DFT results

Q: What does r2SCAN give for an O atom (bonded to 1 In and 2 Ga at 1.85 to 2.34 Å) in amorphous In-Ga-Zn-O (In:Ga:Zn = 1:3:2) (pristine structure from quench run 6) (remark: such values missed their lab check; a learned potential made the glass)?
A: The ¹⁷O quadrupole coupling constant (C_Q) is 5.14 MHz and the quadrupolar asymmetry parameter ηQ is 0.37.

Q: What does r2SCAN+rVV10 on rev-vdW-DF2 geometries give for an ordered monolayer of the sulfonic acid C4H10O3S (R-SO3H → RSO3* + H*, R = butyl, H* on a surface anion) on unmodified MgO (100) surface (3.79 molecules per square nanometre, with 1 in the computational cell) (remark: not checked against measurements)?
A: The ΔE_rxn per molecule (vs uncoated surface + gas, negative if favourable) is -2.22 eV.

Task: estimate the r2SCAN + Landauer transport result for Co-for-Ni substitution at the Σ7 [-111] (321) symmetrical tilt GB of NiAl (CsCl prototype) (GB solute coverage = 3.26 atoms nm⁻²) (remark: this method missed its lab check on pure metals' clean boundaries; what a magnetic solute adds depends strongly on the functional; the functionals differ on the solute's moment; may not be converged).
Answer: RA_↑ 1.47 fΩ m² and AR_↓ 2.74 fΩ m²

Task: estimate the PBEsol on HSE06 geometries result for Si on Ge's site next to Y on Ge's site in alpha-quartz GeO2 (P3121) (charge 0, spin 1/2, about C1 symmetry, nucleus: O with 1 Ge at 1.80 Å and 1 Y at 2.48 Å, with the most spin) (remark: a lower, rearranged state exists).
Answer: a_iso(¹⁷O) -21.5 MHz, anisotropic ¹⁷O hyperfine coupling constant b (A∥ = a + 2b) -103 MHz, oxygen-17 quadrupole coupling constant (QCC) -9.67 MHz and atomic spin population (Voronoi partitioning) 0.716 electrons

Q: What does r2SCAN give for cubic BN (F-43m) doped with Si on 1.56% of the B sites (1.3×10²¹ cm⁻³) (periodically doped with neutral impurities, r2SCAN cell parameters from before doping, excluding SOC) (remark: not checked against measurements)?
A: The calculated host bandgap before doping is 4.991 eV.

Q: What does r2SCAN+rVV10 on rev-vdW-DF2 geometries give for an ordered monolayer of the carboxylic acid C11H5F17O2 (R-COOH → RCOO* + ½ H2, R = 1H,1H,2H,2H-perfluorodecyl) on adsorbate-free Ag(111) surface (2.32 molecules per square nanometre, with 1 in the computational cell) (remark: this kind of calculation missed its lab check; such changes were mostly too negative)?
A: The work function difference (coated minus uncoated) is 0.62 eV.

Task: estimate the LAK on r2SCAN geometries result for an O atom (bonded to 1 In and 3 Zn; 3.42 Å from the defect) at interstitial H (charge +1; as a hydroxyl; nearest metals Zn at 2.3 Å, Zn at 2.4 Å, Zn at 2.5 Å, Zn at 2.5 Å and Zn at 2.8 Å) in amorphous In-Zn oxide (In:Zn = 1:5) (remark: such values missed their lab check; a learned potential made the glass).
Answer: ¹⁷O quadrupole coupling constant (C_Q) 2.14 MHz

Q: What does RPBE//r2SCAN+rVV10 give for the reaction O-H* + SiH4 → O-SiH3* + H2 (first ligand exchange) on hydroxylated monoclinic HfO2(-111) surface bearing 2.3 terminal OH and 2.3 bridging OH per nm² (lateral cell size 1.31 nm²) (remark: not checked against measurements)?
A: The reactant Ead (negative for exothermic adsorption) is 0.66 eV, the E_rxn (non-interacting reactants to non-interacting products) is -0.49 eV, the ΔE from infinitely separated reactants to infinitely separated products for the best of the sites tested is -0.23 eV, the reaction energy ΔEr before product desorption, referenced to the separated reactants is -0.32 eV and the energy cost of releasing the product molecule from the surface into the gas phase is -0.17 eV.